DFT results

Compound & Space group & System & Method & Remark & Theoretical E$_{gap}$ [eV] \\
\hline
TaW$_{4}$N$_{5}$ & Amm2 & - & r2SCAN & - & 0.00 \\
Hf$_{2}$GeS$_{4}$Se$_{2}$ & Cm & under uniaxial strain of -1% in the [010] direction & r2SCAN+D3(BJ) & - & 0.52 \\
Ca$_{3}$Pd$_{2}$ & Immm & lattice fixed to that of Ca$_{3}$Ag$_{2}$ & HSE06 & - & 0.00 \\
CaZnCl4 & I41/a & - & DSH & - & 7.57 \\
AlBN$_{2}$ & Pmc2$_{1}$ & biaxially strained by -2.4% in the (100) plane & optPBE-vdW & - & 4.66 \\
SnWS$_{4}$ & P1 & - & BEEF-vdW & doubtful: it relaxed to a cell whose proportions differ from the given one's by over 8% & 0.00 \\
Pb3SnS2Se2 & Cmmm & at 4 GPa & LDA & - & 0.00 \\
Sn$_{4}$Ge$_{7}$Si & P3m1 & - & LDA & - & 0.00 \\
MnFe & P$\bar{6}$m2 & - & HSE06 & - & 0.00 \\
PtIr$_{2}$Cu$_{3}$ & P$\bar{6}$m2 & +2.25% (0001) biaxial strain, out-of-plane dimension fixed & HSE06 & - & 0.00 \\
Ti3NbC3N & Amm2 & - & HSE06 & - & 0.00 \\
MgCdZn$_{3}$Te$_{5}$ & R3m & - & PBEsol & - & 1.06 \\